Computed values

DFT (PBEsol) predicts that the band of the antisymmetric C-H stretch of CH3 bonded to Si (6 modes per cell) at the reacting site after the step Si-H* + SiMe3(NMe2) → Si-SiMe3* + HNMe2 on Si(100)-(2×1):H with one H bonded to each Si of every dimer (1.2 nm² cell) (remark: not checked against measurements; the product may have lower forms) has an integrated IR absorption intensity per cell, polarised along the surface normal of 8.8 km/mol. DFT (PBEsol) predicts that the band of the O-H stretch of OH bonded to Si (2 modes per cell) at the reacting site before the step O-H* + Hf(MeCp)2Me(OMe) → O-Hf(MeCp)2(OMe)* + CH4 on α-cristobalite SiO2(101) surface with 4.9 single silanol groups per nm² (1.6 nm² cell) (remark: not checked against measurements) has an integrated IR absorption intensity per cell, polarised along the surface normal of 3.4 km/mol.